At the LDA level, ZnHg3S2Te2 (space group R3m, rhombohedral) shows an atomic volume of 27.5 Å³ per atom.
According to MACE-MPA-0 (machine-learned potential), V7Ge (space group Pm-3, cubic) has a ΔEf of -0.16 eV/atom.
At the r²SCAN level, ErPtBi (space group F-43m, cubic) (under biaxial strain of -1% in the (001) plane) shows a largest local magnetic moment (spin contribution) of 2.844 μ_B, an energy difference ΔE with respect to the unstrained lattice of 2.510 meV atom⁻¹ and an average in-plane stress (σxx + σyy)/2 (tensile > 0) of -1.621 GPa.
According to GGA-PBEsol, SrAgIn (space group Imm2, orthorhombic) has a room-temperature resistivity of 32.5 uOhm cm.
At the HSE level, AgCo2Al3 (space group P4/mmm, tetragonal) shows a B0 of 144 GPa.
According to PBEsol0, ottemannite (tin sesquisulfide) has a lowest zone-center optical phonon frequency (negative if imaginary) of 30.96 cm-1.
At the LDA level, Sn2PtS3Se3 (space group Cm, monoclinic) (at 3 GPa) (remark: doubtful: it relaxed to a cell whose proportions differ from the given one's by over 8%) shows an atomic volume of 20.3 Å³ per atom.
According to r²SCAN, PdPt5Ag2 (space group Immm, orthorhombic) (-0.8% uniaxial deformation along [001]) has a lowest zone-center optical phonon frequency (negative if imaginary) of 79.26 cm-1.